Calculated properties

According to harmonic transition-state theory on r2SCAN+rVV10//rev-vdW-DF2, the surface reaction CH3Cl* → CH3* + Cl* over η2-CuAl(001) (Al/Cu termination, b < c < a setting) (remark: the same calculation in rev-vdW-DF2 missed its lab check on barriers) has a log10(k1/s⁻¹), forward step, T = 200 °C of 8.4, a log10(k1/s⁻¹), forward step, T = 300 °C of 9.1, a log10(k1/s⁻¹), forward step, T = 400 °C of 9.7, a log10 of the site-normalized backward rate constant in s⁻¹ at unit coverages, 300 °C of -11.1 and a log10 of the reactive uptake coefficient per gas-surface collision at T = 300 °C of -1.8.